DFT results

Mn₃IrRhSe₈ in Cm | PBEsol (remark: not the ground state) | ΔE_f: -0.3 eV/atom
AgZnPS2O2 in C2 | WC | incompressibility: 47 GPa
Ca₃Zn₂Ga₉ in C2/m, Zr-for-Ca substitution (Zr_Ca) (12-fold site), 1 in 6 | HSE06 | substitutional energy: 0.6 eV
CsCuZnSe₂ in Cmme | r2SCAN+rVV10 | computed largest energy gap near the Fermi level: 2.214 eV | computed occupied-unoccupied gap: 2.214 eV
ZrTaMo₂S₈ in P6̄m2, As-for-S substitution (As_S) (site 1 of 4), 1 in 32 | r2SCAN+D3(BJ) | D(E) averaged from about 0.4 eV below to about 0.4 eV above E_F: 0.287 states/eV per atom
CsVCl6 in F-43m | HISS (remark: doubtful) | direction-averaged hole mass m_h (harmonic mean): 2.925 m_0
Mg₅Zr₄ in I4/mmm, (101) surface, 7.6 Å film | LDA | vacuum work function: 3.8 eV
InAl₄P₄Sb in R3m, neutral vacancy on the Sb sublattice (V_Sb), 40-atom cell | PBEsol | cell spin magnetic moment: 1 μB | maximum site-projected spin moment: 0.165 μB
Zr₂N₂O in I4/mmm, (100) surface, 10.0 Å film | HLE16 | conduction band minimum below the vacuum level: 3.8 eV
Mn₄Fe₃RuNi₄Ga₄ in P4̄3m | r2SCAN | ΔE_f: -0.2 eV/atom
purple plague (AuAl₂), (311) surface, 9.1 Å film | PBEsol+D3 | vacuum work function: 4.6 eV
MnCr₂Se₄ in Fd3̄m, neutral Cr antisite on the Mn site (Cr_Mn), 28-atom cell | PBEsol+DMFT | largest long-lived d-shell local moment in the paramagnetic state: 4.723 μB | max. instantaneous d moment: 4.755 μB